Q: What does r2SCAN meta-GGA give for Bi$_3$Ba$_4$O$_{10}$(103) surface (I4/mmm, no. 139) (terminated by O over Ba)?
A: The work function is 3.37 eV.

Q: What does r2SCAN meta-GGA give for AlAu$_2$Y$_3$(100) surface (P4/mmm, no. 123) (terminated by a half layer of Au$_2$Al over 3 Y)?
A: The work function is 3.91 eV.

Task: estimate the r2SCAN+rVV10 result for PtOF$_2$ (Pca2$_1$, no. 29).
Answer: exfoliation energy 20.6 meV/Å², exfoliation energy 31 meV/atom, exfoliation energy from a better stacking 21.0 meV/Å² and layer ionisation energy 9.30 eV

Task: estimate the r2SCAN meta-GGA result for the (110) surface of cubic YOF (F-43m) (ending in YOF over YOF, from the bulk band edges).
Answer: electron affinity -0.46 eV

Task: estimate the HSE06 hybrid DFT result for F$_{\mathrm{Se}}$ in ZnMgSeS (P3m1, no. 156) (remark: further charges may be stable).
Answer: transition level above valence band (+1/0) 2.81 eV and transition level below conduction band (+1/0) 0.04 eV

Q: What does r2SCAN meta-GGA give for neutral V$_{\mathrm{F}}$ in BaBF$_{10}$P (P$\bar{6}$2m, no. 189) (Wyckoff position 3f at (0.41, 0, 0), in the F-rich limit)?
A: The formation energy is 5.21 eV.

Q: What does r2SCAN+rVV10 with HSE06 band edges give for W$_{\mathrm{Nb}}$ in NbAg$_3$Se$_2$S$_2$ (Cmm2, no. 35)?
A: The zero phonon line (electron capture at charge +1) is 1.19 eV, the relaxation energy (electron capture at charge +1) is 0.06 eV, the emission peak if radiative (electron capture at charge +1) is 1.13 eV and the emission width at 300 K (electron capture at charge +1) is 0.13 eV.

Q: What does r2SCAN with HSE06 band edges give for N on S's site in chalcopyrite CuInS2 (I-42d) (remark: further charges may be stable)?
A: The unpaired electrons (charge 0) is 1 and the unpaired electrons (charge -1) is 0.00.

Task: estimate the r2SCAN+rVV10 with HSE06 band edges result for C on Sb's site in In3AlSb4 (I-42m) (in the growth that favours it most).
Answer: formation energy with Fermi level in mid gap 2.66 eV

Q: What does r2SCAN meta-GGA give for the (111) surface of ZrCo4Zn (F-43m) (ending in Zn over Co)?
A: The work function is 4.63 eV.

Task: estimate the r2SCAN with HSE06 band edges result for V$_{\mathrm{Fe}}$ in marcasite FeS$_2$ (remark: further charges may be stable).
Answer: transition level above valence band (-1/-2) 1.15 eV and transition level below conduction band (-1/-2) 1.08 eV

Task: estimate the r2SCAN with HSE06 band edges result for tetragonal YNbO4 (I41/a).
Answer: p type limit above valence band 1.36 eV

Q: What does HSE06 hybrid DFT give for F$_{\mathrm{Se}}$ in Ag$_2$ErTbSe$_4$ (Cmm2, no. 35) (Wyckoff position 4d (0.2, 0, 0.72)) (remark: further charges may be stable; 4f levels left out)?
A: The transition level above valence band (+1/-1) is 1.79 eV and the transition level below conduction band (+1/-1) is 0.04 eV.

Task: estimate the HSE06 hybrid DFT result for Be$_{\mathrm{B}}$ in ZnTiB$_2$O$_6$ (P2$_1$/c, no. 14).
Answer: transition level above valence band (+1/-1) 0.94 eV and transition level below conduction band (+1/-1) 3.45 eV

Q: What does DD-RSH-CAM give for a vanadium dopant on a Si site in 4H-SiC (2a site at (0, 0, 0))?
A: The emission width at 300 K (hole capture at charge -1) is 0.46 eV.

Task: estimate the r2SCAN meta-GGA result for MoZrSi(100) surface (Pnma, no. 62) (terminated by Si over Mo).
Answer: surface energy 2.76 J/m²

Q: What does r2SCAN meta-GGA give for Y$_4$CS$_2$(010) surface (Cmmm, no. 65) (terminated by a half layer of Y$_2$C over Y)?
A: The outer atoms move out from slab middle (Y) is -0.10 Å and the outer atoms move out from slab middle (C) is -0.24 Å.

Task: estimate the r2SCAN meta-GGA result for the (100) surface of MnP-type IrSi (Pnma) (ending in half a plane of Ir over Si).
Answer: surface energy 2.75 J/m²

Task: estimate the r2SCAN meta-GGA result for Mg$_{\mathrm{Al}}$-F$_{\mathrm{O}}$ in θ-Al$_2$O$_3$.
Answer: binding energy (positive if they attract) (F_O(+1) + Mg_Al(-1) → F_O–Mg_Al(0)) 0.97 eV and binding energy (positive if they attract) (F_O(-1) + Mg_Al(-1) → F_O–Mg_Al(-2)) 0.26 eV

Q: What does HSE06 hybrid DFT give for F$_{\mathrm{i}}$-S$_{\mathrm{O}}$ in monoclinic HfO$_2$ (P2$_1$/c, no. 14) (remark: S_O–F_i(+6) can rearrange into a lower defect; S_O–F_i(+6) may not be converged; S_O–F_i can rearrange into a lower defect; the host may rearrange around S_O(+6); S_O(+6) may not be converged; the host may rearrange around F_i(0); F_i can rearrange into a lower defect)?
A: The binding energy (positive if they attract) (S_O(+6) + F_i(0) → S_O–F_i(+6)) is 1.97 eV.

Q: What does r2SCAN meta-GGA give for the (001) surface of TiNbIr2 (P4/mmm) (ending in half a plane of Ti over Ir)?
A: The surface energy is 2.90 J/m².

Measurements on Cs (bcc, Im-3m) find a work function of 1.9 eV (single crystal, (111) face).
Q: What does r2SCAN meta-GGA give for fcc Cs(111) surface (terminated by Cs over Cs)?
A: The work function is 2.07 eV.

Task: estimate the r2SCAN meta-GGA result for CuSrSbOSe$_2$(100) surface (P2$_1$/m, no. 11) (terminated by Se over Sb).
Answer: filled surface states above valence top 0.44 eV and tensile surface stress averaged over directions -0.1 N/m

Task: estimate the r2SCAN+rVV10 result for C20H10BF2N3S4 (P-1).
Answer: energy above hull 246 meV/atom, cohesive energy 5.45 eV/atom and density 1.68 g/cm³

Task: estimate the HSE06 hybrid DFT result for spinel Rh$_2$MnO$_4$(100) surface (terminated by a half layer of Mn over 2 O, from the bulk band edges).
Answer: electron affinity 2.59 eV

Task: estimate the r2SCAN meta-GGA result for neutral V$_{\mathrm{Ta}}$ in weberite-type TaY$_3$O$_7$ (C222$_1$, no. 20) (μ_Ta at the Ta-rich limit).
Answer: formation energy 15.56 eV

Q: What does r2SCAN with HSE06 band edges give for Al$_{\mathrm{Ge}}$ in ZnBeGe$_2$As$_4$ (I$\bar{4}$, no. 82) (2b site (0, 0, 0.5), under growth conditions most favorable to the defect)?
A: The formation energy with Fermi level at valence band top (charge 0) is 0.42 eV and the formation energy with Fermi level at valence band top (charge -1) is 0.44 eV.

Task: estimate the r2SCAN+rVV10 with HSE06 band edges result for C on Sb's site in CdGaSbS (R3m) (in the growth that favours it most).
Answer: formation energy with Fermi level in mid gap 2.05 eV

Q: What does r2SCAN meta-GGA give for the TmIr<sub>3</sub>B<sub>2</sub> (11-21) surface (P6/mmm) (Ir termination above TmIr<sub>2</sub>B<sub>2</sub>)?
A: The work function is 4.78 eV.

Task: estimate the r2SCAN+rVV10 with HSE06 band edges result for Hg$_2$As$_3$Br (C2/c, no. 15).
Answer: n type limit below conduction band 0.02 eV

Q: What does r2SCAN with HSE06 band edges give for V$_{\mathrm{O}}$ in clinopyroxene MgGeO$_3$ (C2/c, no. 15) (8f (0.12, 0.26, 0.12)) (remark: further charges may be stable)?
A: The transition level above valence band (+2/0) is 1.71 eV and the transition level below conduction band (+2/0) is 2.89 eV.

Q: What does r2SCAN+rVV10 with HSE06 band edges give for Sr$_3$TeS$_2$ (Immm, no. 71)?
A: The p type limit above valence band is -0.39 eV and the n type limit below conduction band is -1.24 eV.